Task: estimate the r2SCAN+D3(BJ)-ATM+SOC result for Mg2AuAg (space group Fm-3m).
Answer: average DOS within approximately ±0.2 eV of the Fermi level 0.258 states/eV per atom and average band velocity magnitude at EF 12.79 10⁵ m/s

Task: estimate the DFT (PBEsol) result for Nb5Cr4Al(110) (space group P4/mmm) (8.8 Å film).
Answer: average DOS within approximately ±0.2 eV of the Fermi level 1.061 states/eV per atom

Q: What does DFT (PBEsol) give for Gd2CCl (space group R-3m)?
A: The average DOS within approximately ±0.2 eV of the Fermi level is 0.449 states/eV per atom, the average band velocity magnitude at EF is 4.054 10⁵ m/s, the spin polarization P close to the Fermi level is -24.97 % and the largest local spin magnetic moment μ_spin is 6.940 Bohr magnetons.

Q: What does r2SCAN+SOC give for SrAu2Ge2(110) (space group P4/nmm) (6.7 Å film)?
A: The average DOS within approximately ±0.2 eV of the Fermi level is 0.537 states/eV per atom.

Q: What does DFT (r2SCAN) give for a (010) film of Cr2O3 (about 8 Å thick, with Mn for the outermost Cr)?
A: The average DOS within approximately ±0.2 eV of the Fermi level is 0.202 states/eV per atom, the spin polarization P close to the Fermi level is 100 % and the largest local spin magnetic moment μ_spin is 3.850 Bohr magnetons.

Task: estimate the DFT (r2SCAN) result for a (100) film of TaIr2Ga (about 8 Å thick ({110} on the underlying tetragonal axes), with In for the outermost Ga) (remark: doubtful).
Answer: average DOS within approximately ±0.2 eV of the Fermi level 0.569 states/eV per atom

Q: What does hybrid DFT (HSE06) give for PdAuSb2(10-10) (space group P-3m1) (7.4 Å film)?
A: The average DOS within approximately ±0.2 eV of the Fermi level is 0.374 states/eV per atom.

Q: What does hybrid DFT (HSE06) give for Pd3Ni7(100) (space group C2/m) (19.1 Å film) (remark: doubtful: the cells may be in different spin or electronic states, so their differences needn't come from the stated change)?
A: The average DOS within approximately ±0.2 eV of the Fermi level is 0.250 states/eV per atom, the spin polarization P close to the Fermi level is -22.87 % and the largest local spin magnetic moment μ_spin is 1.190 Bohr magnetons.